An N atom (in Cl2H3HfN2; bonded to H, N and Hf) of the adsorbed product of the step N-HfCl3* + N2H4 → N-HfCl2(NHNH2)* + HCl (earlier: HfCl4 binds at N-H and loses Cl as HCl) on β-Si3N4(0001) (6.0 NH2/nm², 6.0 NH/nm²) (adsorbate coverage of 0.67 per nm²) was studied in r2SCAN ΔSCF on r2SCAN+rVV10 geometries (remark: not checked against measurements; the product may have lower forms), where its core-level N 1s binding-energy shift (relative to N bonded to 2 H and N in gaseous N2H4) equals -3.76 eV, its initial-state part of the N 1s shift (relative to N bonded to 2 H and N in gaseous N2H4) equals -1.33 eV and its final-state (screening) part of the N 1s shift (relative to N bonded to 2 H and N in gaseous N2H4) equals -2.43 eV.
an unsupported (001) nanosheet comprising 2 cationic layers of t-HfO2 (P42/nmc) (indices referred to a 3.6 × 3.6 × 5.2 Å cell, in-plane lattice parameters optimized, as-cut areas used, clean surfaces, symmetry-constrained) was studied in HSE06 on r2SCAN+rVV10 geometries (remark: not checked against measurements; keeps its phase only while its symmetry is held; the k-mesh can miss a band edge), where its ionisation energy (mean of both faces) equals 9.54 eV, its electron affinity (mean of both faces) equals 2.75 eV and its calculated band gap (counting any surface states) equals 6.8 eV.
La5Cu4P4O4Cl2 (I4/mmm) (r2SCAN structure) was studied in r2SCAN + SOC + Boltzmann transport with a constant mean free path (remark: the same calculation in r2SCAN missed its lab check; a component's sign depends on the scattering that is assumed; may not be converged; so anisotropic that a polycrystal's value can lie far from the mean; numerically unsure, as it hardly conducts in one direction), where its ordinary weak-field Hall coefficient at 295 K (negative if electron-like) (field along a) equals 38.3 ×10⁻¹⁰ m³/C, its ordinary weak-field Hall coefficient at 295 K (negative if electron-like) (field along c) equals 3.89 ×10⁻¹⁰ m³/C and its ordinary weak-field Hall coefficient at 295 K (negative if electron-like) (averaged over directions) equals 26.8 ×10⁻¹⁰ m³/C.
a shorted parallel-plate capacitor made of (0001)-oriented WZ Al0.67Sc0.33N and (111)-oriented, silicon-terminated NiSi2 electrodes (8 cation planes thick, ordered alloy with zigzag chains of the rarer cation, fluorite-type NiSi2 strained to fit the film, abrupt single-domain model, polarized from bottom to top, with one N moved from the film's outermost layer into the electrode at the bottom interface, one per 83 Å², neutral cell) was studied in r2SCAN+rVV10 (remark: not checked against measurements; an electrode reconstructed; the defect is spread over several sites), where its energy to move that N into the electrode equals 2.96 eV, its number of electrons that the defect gives the bottom electrode's own atoms (Bader) equals -1.43, its number of electrons that the defect gives the top electrode's own atoms (Bader) equals 0.00, its Bader charge of the moved N equals -2.18 e and its depth of the moved N past the electrode's first metal plane equals 0.79 Å.
Within r²SCAN, copper interstitial in methylated silica glass (SiCOH) with two methyls per three silicon atoms (defect charge +2, energetically preferred site of each cell, arithmetic mean over cells) (remark: this method missed its lab check; the glass is a bond-switching model) is found to have a distance from Cu to its nearest atom of 1.94 Å.
m-phase ZrO2 with P21/c symmetry (-3% biaxial strain relative to the polar phase's (011) plane, lowest-energy orientation for this phase) was studied in r2SCAN+rVV10 (remark: not checked against measurements), where its calculated band gap equals 4.5 eV.
polar orthorhombic (Pca21) Hf0.5Zr0.5O2 with Y on 12.5% of the cation sites, Ce on 6.25% of the cation sites and compensating vacancies on 3.12% of the O sites (stress-free, one quasi-random Hf13Zr13Y4Ce2O62 cell, single domain, axis 1 the long one and 3 along the polarization as counted from fluorite) was studied in r²SCAN (remark: not checked against measurements; the polar phase is strongly distorted; a more distorted form of the stress-free polar phase is lower), where its piezoelectric constant e31 equals 0.10 C/m², its piezoelectric constant e32 equals -0.45 C/m², its piezoelectric constant e15 equals 0.11 C/m² and its piezoelectric constant e24 equals 0.83 C/m².
Within harmonic transition-state theory on rev-vdW-DF2, CH3CH(CH3)N(ads) → CH3C(CH3)N(ads) + H(ads) on the Ni(111) surface (remark: this method missed its lab check on barriers) is found to have a log10 of the forward rate constant in s⁻¹ (200 °C) of 6.7, a log10 of the forward rate constant in s⁻¹ (300 °C) of 7.8, a log10 of the forward rate constant in s⁻¹ (400 °C) of 8.7 and a log10 of the backward rate constant in s⁻¹ (300 °C, per site at unit coverages) of 5.5.
an added Ru atom in a-MgSiO3 (net charge +4, Fermi energy at midgap, cell average over ground-state sites) was studied in PBEsol on r2SCAN geometries (remark: not checked against measurements; a learned potential made the glass), where its solution energy (against bulk Ru) equals 7.11 eV and its solution energy (against a free Ru atom) equals -0.66 eV.
The etch step (*Si)SiH3 + HF(g) → *SiH + SiH3F(g) (HF breaking the last Si-Si back bond) on Si(111) capped by a monolayer of H, one on each topmost Si (1.15 nm² surface cell) was studied in HSE06-D3(BJ)//r2SCAN+rVV10 (remark: r2SCAN+rVV10 missed its lab check on barriers), where its activation barrier (from the adsorbed state) equals 1.59 eV, its transition-state energy (relative to the separated reactants) equals 1.45 eV and its reverse barrier (from the adsorbed products) equals 2.32 eV.
Within DD-PBE0, interstitial oxygen in amorphous indium gallium zinc oxide (In:Ga:Zn = 5:1:3) (at a site where it rests at charge 0 as a peroxide ion, with O bonded to Ga at 1.87 Å, In at 2.20 Å, and O bonded to Zn at 1.98 Å, Zn at 2.07 Å, Fermi level at the conduction band minimum, against ½O2) (remark: a learned potential made the glass; not checked against measurements, and a related check on crystals missed; one site in one model) is found to have a formation energy (charge 0) of 1.11 eV and a formation energy (charge -2) of -0.56 eV.
N_O in amorphous In-Zn oxide (In:Zn = 1:3) (on a fourfold-coordinated O site with Zn (1.93, 2.02, 2.03 Å) and In (2.11 Å) neighbors in the pristine host) was studied in HSE06 (relaxed in HSE06) (remark: a learned potential made the glass; not checked against measurements, and a related check on crystals missed; one site in one model), where its transition level below conduction band (+1/0) equals 0.62 eV, its transition level below conduction band (0/-1) equals 0.76 eV, its transition level above valence band (+1/-1) equals 1.43 eV, its transition level above valence band (+1/0) equals 1.50 eV and its transition level above valence band (0/-1) equals 1.36 eV.
a pair of neutral Mn and Sr atoms in vacuum (zero of energy at infinitely separated atoms, lowest electronic state obtained) was studied in scalar-relativistic LDA (remark: not checked against measurements), where its interaction energy (2 Å apart) equals 0.492 eV, its interaction energy (2.2 Å apart) equals 0.075 eV, its interaction energy (2.4 Å apart) equals -0.011 eV, its interaction energy (2.6 Å apart) equals -0.182 eV, its interaction energy (2.8 Å apart) equals -0.350 eV and its interaction energy (3 Å apart) equals -0.366 eV.
gaseous Co(CO)(NO)(OH2) (name: aqua(carbonyl)(nitrosyl)cobalt) was studied in ωB97M-V//ωB97X-D3(BJ) (remark: not checked against measurements; spin-contaminated; not a one-electron transition, so may not be a spectrum's first strong band), where its anion vertical detachment energy (the anion is in loosely held pieces) equals 2.36 eV.
Within rev-vdW-DF2, the dissociation of adsorbed CCHCHCHC into adsorbed CCHCHCC and H on the Al/Co-terminated CoAl(110) surface (remark: this method missed its lab check) is found to have an activation barrier from the adsorbed reactant of 1.83 eV.
gaseous MeCN (name: acetonitrile) was studied in binary-encounter-Bethe (BEB) theory on Hartree-Fock orbitals with an ωB97M-V threshold (remark: not checked against measurements), where its electron energy at the peak of the ionization cross section equals 82 eV.
the gas-phase reaction ICN⁻ → CN⁻ + I (parent molecule: cyanogen iodide) was studied in ωB97M-V//ωB97X-D3(BJ) (remark: not checked against measurements), where its dissociation energy at 0 K equals 0.95 eV.
An Al atom (in CH3AlCl; bonded to C and Cl, and to 2 O of the surface) of reacted AlMe2Cl (split into CH3AlCl (on O) and CH3 (on Si)) on amorphous SiO2 with 4.1 F per nm² (coverage 0.69 per nm²) was studied in r2SCAN+rVV10 (remark: one small patch, and a learned potential made the glass; the surface is metastable, as it has a lower form; other products may be lower), where its bond length Al-C equals 1.93 Å, its bond length Al-Cl equals 2.13 Å, its shortest bond length Al-O (to the surface) equals 1.74 Å, its longest bond length Al-O (to the surface) equals 2.06 Å and its height above the adsorbate-free surface's top heavy atom equals -0.4 Å.
Within r2SCAN-D4/SMD//B3LYP-D4, aqueous acid attack by H3O⁺ on cluster-modeled low-k organosilicate (Si(OH)3-CH3) with hydrolytic Si-C bond rupture (3 more waters included explicitly, 1 mol dm⁻³ etchant, proceeds dissociatively) (remark: this method missed its lab check; the change with temperature is unreliable; probably too high, as the hydronium must stay beside the bond) is found to have a log10 of the Eyring rate per bond in s⁻¹ (80 °C, 1 mol/L of etchant) of -12.3 and a log10 of the Eyring rate per bond in s⁻¹ (160 °C, 1 mol/L of etchant) of -9.5.
the reaction BH2N(C(CH3)(NCH3))(CH3)* → BHN(C(CH3)(NCH3))(CH3)* + H* on Rh(111) was studied in r2SCAN+rVV10//rev-vdW-DF2 (remark: not checked against measurements; the slab's lower magnetic state isn't used), where its reaction energy (each species adsorbed separately) equals -0.24 eV.
HCO_ads → CO_ads + H_ads on silicon-terminated NbSi2(10-12) was studied in optB88-vdW//rev-vdW-DF2 (remark: the same calculation in rev-vdW-DF2 missed its lab check; the surface itself rearranges), where its activation barrier from the adsorbed reactant equals 1.12 eV.
Within LAK + Boltzmann transport with a constant relaxation time, the sodium barium oxide NaBa2O (Cmme) (crystal structure from r2SCAN, cell edges a, c, b in order of increasing length) (remark: the same calculation in r2SCAN missed its lab check on Hall coefficients for a constant mean free path; without dispersion, so weakly bound layers or chains may lie too far apart) is found to have an ordinary weak-field Hall coefficient at 295 K (negative if electron-like) (field along a) of 5.49 ×10⁻¹⁰ m³/C, an ordinary weak-field Hall coefficient at 295 K (negative if electron-like) (field along b) of -4.54 ×10⁻¹⁰ m³/C, an ordinary weak-field Hall coefficient at 295 K (negative if electron-like) (field along c) of -6.43 ×10⁻¹⁰ m³/C and an ordinary weak-field Hall coefficient at 295 K (negative if electron-like) (averaged over directions) of -1.83 ×10⁻¹⁰ m³/C.
Within scalar-relativistic r2SCAN, a pair of neutral Ti and Xe atoms in vacuum (lowest-energy state found, separate α and β spatial orbitals) is found to have an expectation value of S² (0.6 Å apart) of 2.01, an expectation value of S² (0.7 Å apart) of 2.01, an expectation value of S² (0.8 Å apart) of 2.00, an expectation value of S² (0.9 Å apart) of 2.00, an expectation value of S² (1 Å apart) of 2.00 and an expectation value of S² (1.1 Å apart) of 6.01.
Within ωB97M-V/SMD//B3LYP-D4 with no outer waters, aqueous [Zr(C2H4NO2)(OH)4]⁻ (distorted octahedral, singlet, ligand bound by 1 amine N and 1 carboxyl O; ligand, in any protonation state: glycinate) is found to have a HOMO energy of -9.940 eV, a LUMO energy (may be a diffuse state) of 0.760 eV, a continuum solvation energy of -327.3 kJ/mol and a dipole moment (about the center of mass) of 9.74 D.
An O atom (bonded to 2 In and 2 Zn at 1.94 to 2.41 Å) in low-density a-InGaZnO4 model with ρ = 5.24 g·cm⁻³ (quenched structure 4, no defects) was studied in HSE06 on r2SCAN geometries (remark: such values missed their lab check; a learned potential made the glass), where its quadrupole coupling C_Q of ¹⁷O equals 2.73 MHz.
the gas-phase dissociative ionization e⁻ + NsBu2 → CH3CH2CH(CH3)N⁺ (rearranged) + CH3CHCH2CH3 + 2 e⁻ (parent molecule: di-sec-butylaminyl radical) was studied in r2SCAN-D4//ωB97X-D3(BJ) (remark: not checked against measurements), where its thermochemical threshold energy at 0 K equals 9.01 eV.
Within HSE06, S on N's site in Si2CN4 (Aea2) (on the 8b site with 1 C neighbours at a mean 1.21 Å) (remark: this method missed its lab check on levels) is found to have an emission width at 300 K (electron capture at charge +1) of 0.94 eV.
interstitial hydrogen in amorphous indium gallium oxide (In:Ga = 1:2) (sample #6, 180 atoms) was studied in DD-PBE0 + transition-state theory with r2SCAN prefactors (remark: a learned potential made the glass; the activation energy is too high, to judge by measurements), where its log10 of the defect's diffusivity in cm²/s (charge +1, at 100 °C) equals -17.6, its log10 of the defect's diffusivity in cm²/s (charge +1, at 200 °C) equals -14.2, its log10 of the defect's diffusivity in cm²/s (charge +1, at 300 °C) equals -11.9 and its log10 of the defect's diffusivity in cm²/s (charge +1, at 400 °C) equals -10.4.
Within PBEsol ΔSCF on HSE06 geometries, an O atom (bonded to 3 Al at 1.77 to 1.84 Å; 4.7 Å into the amorphous Al2O3 from the interface) in a stack of all-amorphous Al2O3-on-In3GaZn2O8 stack (remark: atoms' shifts narrowly missed their lab check; one small model of the interface; includes this model's interface dipole) is found to have a core-level O 1s binding-energy shift (relative to the mean line inside the amorphous In3GaZn2O8) of 1.35 eV, an initial-state part of the O 1s shift (relative to the mean line inside the amorphous In3GaZn2O8) of -0.21 eV and a final-state (screening) part of the O 1s shift (relative to the mean line inside the amorphous In3GaZn2O8) of 1.56 eV.
Within rev-vdW-DF2//r2SCAN+rVV10, B2H6 adsorbed on the clean, buckled-dimer Ge(100)-p(2×2) surface (coverage 0.78 per nm², reacted: 1 of its B on 1 Ge, 1 of its H on 1 Ge, rearranged, and in the adsorbate 1 B-H bond opened) (remark: the same calculation in r2SCAN+rVV10 missed its lab check; other products may be lower) is found to have a reactive adsorption energy from the gas (negative if exothermic) of -0.42 eV.
Within r2SCAN+rVV10, octafluorocyclobutane adsorbed on hydroxylated wurtzite ZnO(10-10), with 3.0 terminal OH, 3.0 bridging OH and 3.0 H2O per nm² (undissociated, 0.75 molecules/nm²) is found to have a deformation energy of the surface of 0.01 eV, a deformation energy of the adsorbate of 0.02 eV, an interaction energy of the deformed adsorbate and surface of -0.59 eV and a nonlocal dispersion term of the adsorption energy of -0.35 eV.
CH3NH2_ads → CH3NH_ads + H_ads on silicon-terminated NiSi2(111) was studied in r2SCAN+rVV10//rev-vdW-DF2 (remark: not checked against measurements), where its reaction energy (each species adsorbed separately) equals -0.26 eV.